Formula; Space group; System; Theory; Remark; Result
tetragonal AgNiRu2; P4mm; -; HSE06; doubtful: it includes the strain energy of another functional's geometry; formation energy 0.37 eV/atom
rhombohedral PtV4; R-3m; -; r²SCAN+SOC; -; density of states within about 0.2 eV of the Fermi level 0.932 states/eV per atom
tetragonal Al2InNP2; I-4m2; -; r2SCAN; -; volume 17.8 Å³/atom
tetragonal ordered AlP0.2Sb0.8; I-4; -; PBEsol; -; bulk modulus 59 GPa
monoclinic CdCu2SSe3Si; Cm; uniaxially strained by +1.6% along [100]; PET-MAD-S 1.6+D3(BJ) (machine-learned potential); without LO-TO splitting; highest zone-center phonon frequency 449 cm-1
tetragonal Pd7V; I4/mmm; uniaxially strained by -1% along [110]; MEAM (force field); -; volume 14.6 Å³/atom
hexagonal STi2; P6_3/mmc; constrained to the Ti2Se lattice; r2SCAN; without LO-TO splitting; highest zone-center phonon frequency 291 cm-1
GaPOS3; P1; -; HSE06; -; calculated smallest direct gap 4.290 eV
trigonal AsAu; P-3m1; -; HSE06; doubtful; mean Fermi velocity 9.328 10⁵ m/s
AlAu3; Pm-3m; -; PET-OMat-S (machine-learned potential); -; formation energy -0.20 eV/atom
tetragonal GeTiZr; P4/nmm; constrained to the TiVGe lattice; HSE12; -; calculated band gap 0.00 eV
monoclinic lithium metathiogermanate; Cc; -; r2SCAN; -; volume 20.3 Å³/atom
orthorhombic AgAu2Hf3Zn6; Immm; -; PET-OMat-S (machine-learned potential); -; "shear modulus (Hill average) 31.16 GPa; Young's modulus (Hill average) 85.56 GPa; highest zone-centre vibration of the computed cell 192.6 cm⁻¹; energy of mixing from HfAgZn2 and HfAuZn2 in the Fm-3m structure -0.132 meV/atom; Poisson's ratio (Hill average) 0.373; longitudinal speed of sound in a polycrystal 3.606 km/s"
PtTiNb2S8; P3m1; +2.4% biaxial strain in the (0001) plane; r²SCAN+D3(BJ)-ATM; -; "density of states within about 0.4 eV of the Fermi level 0.422 states/eV per atom; energy relative to the unstrained cell 13.20 meV/atom; mean in-plane stress, positive in tension 4.320 GPa"
tetragonal barium indate; P4/mmm; -; PBEsol; -; formation energy -2.12 eV/atom
tetragonal Ba3In2O6; I4/mmm; (110) in-plane biaxial strain of -2%; r²SCAN+D3(BJ)-ATM; -; "mean electronic relative permittivity 4.271; long-wavelength refractive index (mean over directions) 2.067"